Calculated properties

formula & symmetry & case & functional & result \\
\hline
ZrI$_{4}$ & C2/c, #15 & - & r2SCAN+D3(BJ) & lattice parameter a 11.90 angstrom; cell parameter along the b axis 11.91 angstrom; unit cell dimension c 13.03 angstrom \\
Cd3SnSe4 & I-42m & - & DFT-HSE06 & lattice parameter a 6.308 angstrom; unit cell dimension c 12.55 angstrom; mass density 5.133 g/cm³; average nearest-neighbor distance ⟨d$_{NN}$⟩ 2.698 angstrom; shortest nearest-neighbor distance 2.667 angstrom \\
BaSi$_{2}$ & R$\bar{3}$m, #166 & La incorporated on the Ba sublattice (La$_\text{Ba}$), substitution level 1/8 & DFT-r2SCAN & lattice parameter a 4.020 angstrom; unit cell dimension c 33.38 angstrom; average distance from the dopant site to its 16 nearest neighbors 3.640 angstrom; ΔV$_{atom}$/V$_{atom}$ -1.843 % \\
Y$_{6}$AsSe$_{5}$ & C2/m, #12 & N incorporated on the Se sublattice (N$_\text{Se}$) (site 2 of 3), substitution level 1/15 & DFT-r2SCAN & lattice parameter a 7.015 angstrom; cell parameter along the b axis 12.15 angstrom; unit cell dimension c 7.056 angstrom; average distance from the dopant site to its 6 nearest neighbors 2.490 angstrom; ΔV$_{atom}$/V$_{atom}$ -1.863 % \\
TlLaI & - & Sr incorporated on the La sublattice (Sr$_\text{La}$) in a sheet, substitution level 1/8 & DFT-r2SCAN & lattice parameter a 4.756 angstrom; thickness between the outermost atoms 8.306 angstrom; per-atom area change ΔA/A$_{0}$ 0.773 % \\
TiCrIr6 & P-6m2 & Au substituting for Ir (site 2 of 2), 1 in 18 & DFT-r2SCAN & lattice parameter a 5.441 angstrom; unit cell dimension c 4.356 angstrom; average distance from the dopant site to its 12 nearest neighbors 2.743 angstrom; ΔV$_{atom}$/V$_{atom}$ 0.818 % \\
Cu3In & P63/mmc & - & DFT-r2SCAN & lattice parameter a 5.483 angstrom; unit cell dimension c 4.273 angstrom; mass density 9.119 g/cm³; average nearest-neighbor distance ⟨d$_{NN}$⟩ 2.600 angstrom; average distance between Cu and its 12 nearest neighbours 2.691 angstrom \\
AlFeCrHf & F$\bar{4}$3m, #216 & - & DFT-PBEsol & lattice parameter a 6.081 angstrom; mass density 9.253 g/cm³; average nearest-neighbor distance ⟨d$_{NN}$⟩ 2.633 angstrom; shortest nearest-neighbor distance 2.633 angstrom \\